Task: estimate the PBEsol on HSE06 geometries result for an N vacancy (charge +3; 5.1 Å into the amorphous Si3N4 from the interface at the Ga face (0001) of GaN; nearest its centre are N at 2.6 Å, Si at 2.7 Å and N at 2.8 Å) in a stack of GaN with Si3N4 films on its polar faces (remark: atoms' shifts narrowly missed their lab check; one small model of the interface; includes a wider rearrangement of the stack; a lower structure may be missing).
Answer: initial-state N 1s binding-energy shift caused by the defect (one atom 3.2 Å from the defect's centre, the lower in value of 2 sorts there) 1.17 eV, initial-state N 1s binding-energy shift caused by the defect (one atom 3.2 Å from the defect's centre, the higher in value of 2 sorts there) 1.29 eV, initial-state Si 2p binding-energy shift caused by the defect (one atom 3.3 Å from the defect's centre) 0.89 eV and initial-state N 1s binding-energy shift caused by the defect (one atom 3.3 Å from the defect's centre) 1.25 eV

Q: What does PBEsol on HSE06 geometries give for an N vacancy (charge -1; 4.0 Å into the amorphous Si3N4 from the interface at the N face (000-1) of Al0.25Ga0.75N; nearest its centre are Si at 1.3 Å, Si at 2.1 Å and N at 2.3 Å) in a stack of Al0.25Ga0.75N with Si3N4 films on its polar faces (remark: atoms' shifts narrowly missed their lab check; one small model of the interface; a bond of the stack has broken)?
A: The initial-state N 1s binding-energy shift caused by the defect (one atom 3.1 Å from the defect's centre) is -0.50 eV, the initial-state Si 2p binding-energy shift caused by the defect (one atom 3.2 Å from the defect's centre) is -0.47 eV, the initial-state Si 2p binding-energy shift caused by the defect (one atom 3.3 Å from the defect's centre) is -0.49 eV and the initial-state Si 2p binding-energy shift caused by the defect (one atom 3.4 Å from the defect's centre) is -0.28 eV.

Q: What does PBEsol on HSE06 geometries give for interstitial H (charge 0; spin moment 1 μB; 0.3 Å into the Si from the interface; nearest its centre are H at 0.0 Å, N at 1.0 Å and Si at 2.3 Å) in a stack of Si3N4 on (001)-oriented Si (remark: atoms' shifts narrowly missed their lab check; one small model of the interface; the H stays a proton, with its electrons on the stack's own atoms)?
A: The initial-state N 1s binding-energy shift caused by the defect (one atom 1.0 Å from the defect's centre) is -0.05 eV, the initial-state Si 2p binding-energy shift caused by the defect (one atom 2.3 Å from the defect's centre, the lower in value of 2 sorts there) is -0.40 eV, the initial-state Si 2p binding-energy shift caused by the defect (one atom 2.3 Å from the defect's centre, the higher in value of 2 sorts there) is 0.07 eV, the initial-state N 1s binding-energy shift caused by the defect (one atom 2.5 Å from the defect's centre) is 0.08 eV, the initial-state Si 2p binding-energy shift caused by the defect (one atom 2.8 Å from the defect's centre) is 0.19 eV and the initial-state N 1s binding-energy shift caused by the defect (one atom 2.9 Å from the defect's centre) is 0.04 eV.

Task: estimate the PBEsol on HSE06 geometries result for interstitial H (charge +1; 2.8 Å into the GaN from the interface at the N face (000-1) of GaN; nearest its centre are H at 0.0 Å, N at 1.0 Å and Ga at 2.0 Å) in a stack of pseudomorphic Al0.25Ga0.75N layer on a GaN(0001) substrate (remark: atoms' shifts narrowly missed their lab check; one small model of the interface; the alloy is an ordered stand-in).
Answer: initial-state N 1s binding-energy shift caused by the defect (one atom 1.0 Å from the defect's centre) 0.70 eV, initial-state Ga 2p binding-energy shift caused by the defect (one atom 2.0 Å from the defect's centre) 1.17 eV, initial-state Ga 2p binding-energy shift caused by the defect (mean over 3 atoms 2.4 Å from the defect's centre) 0.34 eV, initial-state N 1s binding-energy shift caused by the defect (mean over 2 atoms 2.6 Å from the defect's centre) 0.58 eV, initial-state N 1s binding-energy shift caused by the defect (one atom 2.7 Å from the defect's centre) 0.59 eV and initial-state N 1s binding-energy shift caused by the defect (mean over 2 atoms 3.2 Å from the defect's centre) 0.32 eV